DFT results

1. Sc8P3S4 (space group C2/m), neutral Sc vacancy (next to 1 P and 4 S), 30-atom cell, from the pure elements: PET-OMAD-S (machine-learned potential) formation energy 2.46 eV
2. PbS$_{2}$Sn (space group C2/m), neutral point defect $\mathrm{Vac_{S}}$ (site 3 of 4), 48-atom supercell, elemental reference states: HSE06 (remark: doubtful: it includes the strain energy of another functional's geometry) formation energy 1.53 eV